When Ag3BiO4 [P-43m] is calculated with r²SCAN (remark: doubtful), the ⟨d$_{NN}$⟩ (Bi site, 4-fold coordination) is 2.048 Å. We ran HSE06+D3 on CdBiO$_{2}$F [P2$_{1}$/m] and found that its ⟨d$_{NN}$⟩ (Bi site, 4-fold coordination) is 2.194 Å. We ran r²SCAN on In$_{6}$AlAs$_{2}$Bi$_{5}$ [Cm] and found that its ⟨d$_{NN}$⟩ (Bi site, 4-fold coordination) is 2.885 Å. We ran r²SCAN on barium bismuth phosphide (Ba$_{3}$Bi$_{2}$P$_{4}$) [C2/c] and found that its ⟨d$_{NN}$⟩ (Bi site, 4-fold coordination) is 2.884 Å. When ZnBi2O6 [C2/m] is calculated with r²SCAN, the ⟨d$_{NN}$⟩ (Bi site, 4-fold coordination) is 2.074 Å. When In$_{3}$Ga$_{3}$Al$_{4}$P$_{6}$Bi$_{4}$ [Cm] is calculated with r²SCAN, the ⟨d$_{NN}$⟩ (Bi site, 4-fold coordination) is 2.712 Å.